DFT results

Formula	Symmetry	Method	Wavelength (dip in reflectance) [nm]	Reflectance (dip in reflectance) [%]
Au2AgIn	Fm-3m	DFT-r2SCAN	520	68
BaPd2Zn2	I4/mmm	DFT-r2SCAN	740	53
CaNiGa3	Cmcm	DFT-r2SCAN	410	49
Cr2FeZnN	P4/mmm	DFT-r2SCAN	490	42
La2IrSn	P21/m	DFT-r2SCAN	520	39
Sr3Mg7Ga4	C2/m	DFT-r2SCAN	570	57
Sc6PtSe2	P-62m	DFT-r2SCAN	460	36
Ti4Ru3Al	Pmmm	DFT-r2SCAN	500	55
Mg4Ag5Zn	P4/mmm	DFT-r2SCAN	650	61
CaMg2Ni2	I4/mmm	DFT-r2SCAN	520	63
CaGeBi	Cmcm	r²SCAN+rVV10	400	46
In3AsS2	Immm	DFT-r2SCAN	590	21